{"compound": "carbon substituting for oxygen together with added hydrogen near the amorphous Al₂O₃/amorphous InGaZnO₄ interface", "system": "z = 3.5 Å into amorphous InGaZnO₄, with z = 0 at interface 2", "method": "HISS", "remark": "one site in one model; one charge is only metastable; the passivant doesn't stay bonded at the defect; includes a wider rearrangement of the stack; an unsure charge correction; the same calculation in HSE06 missed its lab check", "Fermi level above the amorphous InGaZnO₄ VBM at which charge states +5 and +4 have equal formation energy [eV]": 4.99}
{"compound": "aqueous cleavage of the Al-O bond of Al(OH)2(H2O)-OSi(OH)3 (a cluster model of a silicate of Al) by acetic acid", "system": "3 additional explicit water molecules, 1 M etchant, pathway in which the metal first binds the incoming group", "method": "LC-ωPBE-D3(BJ)/SMD//B3LYP-D4", "remark": "this method missed its lab check; includes the metal's uptake of water; the metal may hold too few waters; forms with a further bridge, which can be much lower, were left out", "Gibbs free energy of the product complex relative to the separated reactants at 25 °C [kJ/mol]": -5.0}
{"compound": "3.0×10²¹ cm⁻³ Be-doped SiC (polytype 4H, P63mc, C-site dopant fraction 6.25%)", "system": "periodically repeated neutral dopants, k site coordinated by 4 Si, r2SCAN lattice constants of the pristine host, site symmetry 3m, no SOC", "method": "HSE06 on r2SCAN geometries", "remark": "not checked against measurements; another form is close in energy, and other methods may prefer it; the valence band edge is ill-defined", "doping-induced energy shift of the lowest VBM sublevel, majority spin [eV]": -0.175, "majority-spin spectral weight of the lowest VBM sublevel [%]": 68, "doping-induced energy shift of the second-lowest VBM sublevel, majority spin [eV]": 2.640, "spectral weight of the second-lowest-energy component of the split valence band maximum in the majority-spin channel [%]": 21}
{"compound": "amorphous In-Ga-Zn-O (In:Ga:Zn = 5:1:3)", "system": "O atom (bonded to 1 Ga and 3 Zn; 3.11 Å from the defect) at interstitial H (charge -1; as a hydroxyl; nearest metals Zn at 2.4 Å, Zn at 2.5 Å, In at 2.7 Å, In at 3.0 Å and Zn at 3.1 Å)", "method": "HSE06 on r2SCAN geometries", "remark": "such values missed their lab check; a learned potential made the glass; it may ionize in a larger cell; metals trap two of the electrons, and in HSE06 such forms are almost never as stable as charge +1", "¹⁷O quadrupolar coupling constant C_Q [MHz]": -2.17}
{"compound": "perovskite SrTiO3 with 1 Ca for Sr and 1 Zr for Ti in 8 formula units", "system": "one quasi-random cell, stress-free, space group P1, pseudocubic axes a ≤ b ≤ c", "method": "r2SCAN+rVV10", "remark": "this method missed its lab check; the perovskite cell's tilts and polarity may come from its cation order; the cell is polar, so this may be a frozen ferroelectric's response; omits the quantum motion that keeps real SrTiO3 non-polar", "polar soft-mode frequency ω_SM along a [1/cm]": 131, "frequency of the b-polarised soft phonon [1/cm]": 86, "soft-mode frequency (E ∥ c) [1/cm]": 71, "soft-mode dielectric strength normalised to the sum over all polar phonons (E ∥ a)": 0.13, "soft-mode dielectric strength normalised to the sum over all polar phonons (E ∥ b)": 0.22, "proportion of the ionic dielectric response along c arising from the soft phonon": 0.11}
{"compound": "YCoGe₂", "space_group": "Cmcm", "method": "DFT (PBEsol)", "remark": "not checked against measurements", "S_F, summed over both spins [Å⁻²]": 23.1, "Fermi velocity averaged over the Fermi surface [×10⁵ m/s]": 5.68, "density of states at the Fermi level [states/(eV atom)]": 0.451}
{"compound": "wurtzite BeO", "space_group": "P6₃mc", "system": "vacancy-mediated F diffusion on the O sublattice, path: the lowest for long-range travel within one plane, charge +1", "method": "DFT (PBEsol)", "remark": "a rival form or path lies close; not checked against measurements", "lowest principal value of the migration dipole tensor, P_saddle − ⟨P_ground⟩ with the ground state averaged over its orientations (positive when it dilates the lattice) [eV]": 1.7, "intermediate principal value of the saddle-point elastic dipole tensor relative to the orientation-averaged ground state (positive = expansive) [eV]": 2.9, "maximum eigenvalue of the elastic dipole difference P_saddle − ⟨P_gs⟩, with ⟨ ⟩ the average over orientations (positive = expansive) [eV]": 10.9}
{"compound": "3C-SiC", "system": "Cl-on-C substitution, total magnetization (μB): 1 for q = +2, 0 for q = +1", "method": "DD-r2SCAN", "generalised configuration coordinate offset ΔQ between the +2 and +1 charge states [amu^½ Å]": 0.28, "largest shift in atomic position between the relaxed +2 and +1 charge states [Å]": 0.02}
{"compound": "organosilicate glass (SiCOH) with one methyl group to three Si (modelled as Si30C10O55H30)", "system": "reaction Si-CH3 + CH3OH → Si-OCH3 + CH4 of one molecule with one Si-CH3 bond, at one 1.84 Å bond picked as typical, with the attacked Si bonded to 3 O and 1 C, and the leaving C to 3 H and 1 Si at angles of 109°, 111° and 112° to the bond", "method": "PBE0-D3(BJ) on r2SCAN+rVV10 geometries", "remark": "the same calculation in r2SCAN+rVV10 missed its lab check on reaction energies; the glass is a bond-switching model", "energy change on reaction (starting from the free gas and the empty glass, by-product lost to the gas phase, negative if energetically favoured) [eV]": -1.17}
{"compound": "amorphous In-Zn-O with In:Zn = 2:1", "system": "In atom (bonded to 5 O and 1 H; to 5 O without the defect; 2.15 Å from the defect) at two interstitial H from a split H2 (charge 0; as one H on metal and a hydroxyl; the metals nearest to either H are Zn at 1.7 Å, In at 2.1 Å, In at 2.6 Å, In at 2.8 Å and In at 2.9 Å)", "method": "r2SCAN meta-GGA", "remark": "not checked against measurements; a learned potential made the glass; with the core hole its sign may differ", "In 1s binding energy shift without final-state effects, relative to the In average in the defect-free film [eV]": 0.13, "In 1s binding energy shift in the initial-state approximation, relative to the same atom without the defect [eV]": -0.14}
{"compound": "H interstitial in an amorphous In-Mg mixed oxide (In:Mg = 5:1 by moles of metal)", "system": "145-atom supercell, sample 5", "method": "DD-PBE0 + transition-state theory with r2SCAN prefactors", "remark": "a learned potential made the glass; the activation energy is too high, to judge by measurements on In-Ga-Zn oxides", "common logarithm of the defect's diffusion coefficient in cm² s⁻¹, charge state +1, 100 °C": -14.8, "common logarithm of the defect's diffusion coefficient in cm² s⁻¹, charge state +1, 200 °C": -12.2, "common logarithm of the defect's diffusion coefficient in cm² s⁻¹, charge state +1, 300 °C": -10.5, "common logarithm of the defect's diffusion coefficient in cm² s⁻¹, charge state +1, 400 °C": -9.4}
{"compound": "Janus monolayer SnGeTe₂ of SnS type with Ge–Te in the top sublayer and Sn–Te in the bottom sublayer", "system": "polar input structure, geometry optimized", "method": "DFT (PBEsol)", "remark": "not checked against measurements", "VBM energy with the top-side vacuum level set to zero [eV]": -4.277, "CBM energy referenced to the top-surface vacuum level [eV]": -3.599}
{"compound": "H-passivated Ge(110)", "system": "reaction GeH3SiH3(g) + H* → SiH3* + GeH4(g) (exchange with a surface group; the two bonds swap partners) at a surface Ge atom, 1.36 nm² surface cell", "method": "transition-state theory on RPBE//r2SCAN+rVV10", "remark": "not checked against measurements", "log10 r (r in s⁻¹ per free site), from the gas phase at 1 Torr and 300 °C": -19.0, "log10 r (r in s⁻¹ per free site), from the gas phase at 1 Torr and 400 °C": -15.8, "log10 r (r in s⁻¹ per free site), from the gas phase at 1 Torr and 500 °C": -13.4}
{"compound": "amorphous-phase Ga₂O₃", "system": "O atom (bonded to 4 Ga; 3.04 Å from the defect) at interstitial H (charge +1; as a hydroxyl; nearest metals Ga at 2.4 Å, Ga at 2.5 Å, Ga at 2.5 Å, Ga at 2.6 Å and Ga at 3.0 Å)", "method": "HSE06 on r2SCAN geometries", "remark": "such values missed their lab check; a learned potential made the glass", "¹⁷O quadrupolar coupling constant C_Q [MHz]": -3.81}
{"compound": "reaction Al(CH3CH(CH2)CH3)(Cp)* → Al(Cp)* + CH3CH(CH2)CH3* on Al-terminated γ-TiAl(110)", "method": "optB88-vdW//rev-vdW-DF2", "remark": "the same calculation in rev-vdW-DF2 missed its lab check; no saddle, as the path falls straight to the products", "E_max(proposed path) − E(adsorbed reactant) [eV]": 0.15}
{"compound": "monoclinic HfO2", "space_group": "P21/c", "system": "Nb on Hf's site next to interstitial H, net spin 0 μB at charge +2 and 1 μB at charge +1, in a metastable form at charge +1", "method": "HISS", "remark": "the pair isn't bound at some charges; such values missed their lab check", "E(q = +2, R_eq of q = +1) − E(q = +2, R_eq of q = +2) [eV]": 1.00, "S (q = +2, from the q = +1 geometry)": 15, "effective phonon frequency ħΩ for charge state +2 in the +2/+1 configuration coordinate diagram [meV]": 60, "E(q = +1, R_eq of q = +2) − E(q = +1, R_eq of q = +1) [eV]": 1.01, "S (q = +1, from the q = +2 geometry)": 16, "effective phonon frequency ħΩ for charge state +1 in the +2/+1 configuration coordinate diagram [meV]": 59}
{"compound": "m-ZrO₂", "system": "Cl-on-O substitution neighboring a Ta-on-Zr substitution, charge -1, spin 1/2, on the O site with 3 Zr at a mean 2.09 Å, about C1 symmetry, nucleus: Zr with 7 O at 2.07 to 2.30 Å, 3.39 Å from the atom with the most spin", "method": "PBEsol on HSE06 geometries", "remark": "hardly checked against measurements for such a metal; this charge is never the stable one; the isotropic part lacks core polarization", "⁹¹Zr anisotropic hyperfine coupling constant b (A∥ = a + 2b) [MHz]": 0.67}
{"compound": "amorphous In-Ga-O with In:Ga = 1:1", "system": "In atom (bonded to 5 O and 1 H; to 6 O without the defect; 2.01 Å from the defect) at an O vacancy holding one H (charge -1; as H on metal; the missing O was bonded to 3 In and 1 Ga; nearest metals Ga at 1.7 Å, In at 2.0 Å, In at 2.4 Å, In at 2.7 Å and In at 2.9 Å)", "method": "HSE06 on r2SCAN geometries", "remark": "such values missed their lab check, which had only other elements; a learned potential made the glass; the structure isn't a minimum in HSE06; it may ionize in a larger cell; metals trap two of the electrons, and in HSE06 such forms are almost never as stable as charge +1", "¹¹⁵In quadrupole coupling C_Q (eQV_zz/h) [MHz]": 121}
{"compound": "Si0.5Ge0.5(100)-(2×1), with one H on each dimer atom", "system": "reacted GaCl3 (inserted into a surface Ge-Si bond), coverage 0.82 per nm²", "method": "r2SCAN on r2SCAN+rVV10 geometries", "remark": "one random arrangement of the alloy; other products may be lower", "ΔE_vac relative to the adsorbate-free surface [eV]": 0.91}
{"compound": "monoclinic (P21/c) Hf0.5Zr0.5O2 with Mg on 3.12% of the cation sites, compensating vacancies on 1.56% of the O sites and uncompensated vacancies on 1.56% of the O sites", "system": "stress-free, one quasi-random Zr16Hf15MgO62 cell", "method": "DFT (PBEsol)", "remark": "not checked against measurements", "shortest axis of the pseudocubic unit cell [Å]": 5.114, "pseudocubic lattice parameter b_pc, with a_pc ≤ b_pc ≤ c_pc [Å]": 5.182, "maximum pseudocubic lattice parameter [Å]": 5.278}
{"compound": "amorphous In-Ga-Zn-O (In:Ga:Zn = 1:3:6)", "system": "O atom (bonded to 1 In and 3 Zn; 3.50 Å from the defect) at an O vacancy (charge +2; the missing O was bonded to 1 Ga and 3 Zn; nearest metals Zn at 2.0 Å, Zn at 2.1 Å, Zn at 2.1 Å, Ga at 2.5 Å and Zn at 3.2 Å)", "method": "HSE06 on r2SCAN geometries", "remark": "such values missed their lab check; a learned potential made the glass", "¹⁷O quadrupolar coupling constant C_Q [MHz]": 1.70}
{"compound": "vitreous InGaZnO₄", "system": "one Kr atom", "method": "transition-state theory on r2SCAN on r2SCAN+rVV10 geometries", "remark": "not checked against measurements; a learned potential made the glass; uncertain by an order of magnitude or more; a real film may be far more permeable; in some cells a lower path may be missing, or the gas only turns or shifts at the saddle, or one of the path's saddles is unconfirmed, so the barrier may be too low", "common logarithm of the infinite-dilution permeability in mol m⁻¹ s⁻¹ Pa⁻¹ at T = 25 °C (median of 5 supercells)": -101.2, "common logarithm of the infinite-dilution permeability in mol m⁻¹ s⁻¹ Pa⁻¹ at T = 200 °C (median of 5 supercells)": -69.2, "common logarithm of the infinite-dilution permeability in mol m⁻¹ s⁻¹ Pa⁻¹ at T = 400 °C (median of 5 supercells)": -52.9}
{"compound": "reaction Ru(hfac)2(CO)2* → Ru(hfac)2(CO)* + CO* on Ru(0001) precovered with 3.8 NH per nm²", "system": "1.59 nm² cell, hfac: hexafluoroacetylacetonate", "method": "optB88-vdW//rev-vdW-DF2", "remark": "the same calculation in rev-vdW-DF2 missed its lab check on clean surfaces' barriers; any barrier to entering the layer is left out", "apparent activation energy relative to the gas-phase reactant [eV]": -2.90}
{"compound": "BN", "space_group": "F4̄3m", "system": "Mg-on-B substitution neighboring a N vacancy defect, charge -1, spin 1/2, about Cs symmetry, nucleus: B with 4 N at 1.56 Å, 2.46 Å from the atom with the most spin", "method": "HSE06 hybrid DFT", "¹¹B quadrupolar coupling constant C_Q [MHz]": -0.09, "integrated spin magnetization in the atom's Voronoi volume [electrons]": 0.012, "s-orbital spin population in the atom's PAW sphere [electrons]": 0.003, "atomic p spin population ρ_p (PAW sphere) [electrons]": 0.007}
{"compound": "step SiH₃Cl* → SiH₃* + Cl* on EtCp-precovered CoSi(100) (Co/Si termination, 1.9 EtCp nm⁻²)", "system": "surface cell area 1.56 nm²", "method": "r2SCAN+rVV10//rev-vdW-DF2", "remark": "the same calculation in rev-vdW-DF2 missed its lab check on clean surfaces' barriers; the slab's lower magnetic state isn't used; the clean surface's value is doubtful; the clean surface's cell may differ in width", "change in transition-state energy from the clean surface, with both energies relative to the gas [eV]": -0.09}
{"compound": "rutile TiO₂", "system": "Os-on-Ti substitution, total magnetization (μB): 0 for q = +4, 1 for q = +3", "method": "HSE06 hybrid DFT", "remark": "an unsure charge correction; depends on the cell's size", "generalised configuration coordinate offset ΔQ between the +4 and +3 charge states [amu^½ Å]": 2.62, "largest shift in atomic position between the relaxed +4 and +3 charge states [Å]": 0.14}
{"compound": "bond-breaking step N₂O* → NO* + nitrogen adatom on iridium (111) with a preadsorbed PF₃ density of 2.9 nm⁻²", "system": "surface cell area 1.03 nm²", "method": "harmonic transition-state theory on optB88-vdW//rev-vdW-DF2", "remark": "the same calculation in rev-vdW-DF2 missed its lab check on clean surfaces' barriers; the barrier may be too high, as the path starts above the reactants' lowest state; the saddle has no imaginary mode on a rigid slab; an earlier saddle may be higher", "log10(k_f/s⁻¹) at 200 °C": 7.6, "log10(k_f/s⁻¹) at 300 °C": 8.5, "log10(k_f/s⁻¹) at 400 °C": 9.2, "log10 of the backward rate constant in site⁻¹ s⁻¹ at 300 °C and unit coverages": -0.6, "log10 γ (reaction probability per gas-phase collision with the surface, no blocking by the layer, 300 °C)": -1.7}
{"compound": "bixbyite In2O3", "space_group": "Ia-3", "system": "N on O's site next to interstitial H, net spin 1 μB at charge +1 and 0 μB at charge 0, in a metastable form at charge 0", "method": "DD-r2SCAN + one-dimensional multiphonon theory with HSE06 coupling", "remark": "one charge is never the lowest (negative U); the host also self-traps holes; such values missed their lab check badly, and real capture can be far faster", "σ_p (direct multiphonon, 300 K, q = 0) [cm²]": 6e-20}
{"compound": "entrance complex for the Al(C₂H₄)(C₂H₅)₂ + OH abstraction channel of the gas-phase O + Al(C₂H₅)₃ reaction", "system": "2S+1 = 3", "method": "ωB97M-V//ωB97X-D3(BJ)", "remark": "not checked against measurements", "ΔH(298 K) relative to separated reactants [kJ/mol]": -196.4}
{"compound": "corundum (Al₂O₃)", "system": "Os-on-Al substitution, charge 0, spin 1/2, about C3 symmetry, nucleus: Al with 6 O at 1.85 to 1.99 Å, 3.55 Å from the atom with the most spin, mean of 3 alike", "method": "HSE06 hybrid DFT", "remark": "the isotropic part lacks core polarization", "smallest-magnitude principal value of the ²⁷Al hyperfine tensor [MHz]": 2.49, "principal ²⁷Al hyperfine coupling of second-largest magnitude [MHz]": 2.59, "largest-magnitude principal value of the ²⁷Al hyperfine tensor [MHz]": 4.61}
{"compound": "SiH3Cl adsorbed on Si-terminated MnP-type RhSi(011) (axes b < a < c) precovered with 4.4 PF3 per nm²", "system": "surface cell area 1.58 nm²", "method": "rev-vdW-DF2", "remark": "this method missed its lab check on clean surfaces; an adsorbed state may be short-lived; it binds differently on the clean surface", "change in E_ads with respect to the pristine surface (positive = less strongly bound) [eV]": 0.33}
{"compound": "amorphous SrTiO3", "system": "reaction Ti-O + NH3 → Ti-NH2 + H-O of one molecule with one Ti-O bond, at one 1.77 Å bond picked for a low transition state, with the attacked Ti bonded to 5 O, and the leaving O to 1 Ti and 3 Sr at angles of 91°, 100° and 147° to the bond", "method": "transition-state theory on r2SCAN+rVV10", "remark": "not checked against measurements; a learned potential made the glass; other bonds change too; includes the molecule's move from another atom, where it may react more easily; the attacked bond doesn't fully break; no tunnelling or back reaction", "base-10 logarithm of the ZPE-inclusive rate prefactor in s⁻¹ at 25 °C": 15.2, "base-10 logarithm of the ZPE-inclusive rate prefactor in s⁻¹ at 400 °C": 14.0, "base-10 logarithm of the ZPE-inclusive rate prefactor in s⁻¹ at 900 °C": 13.6}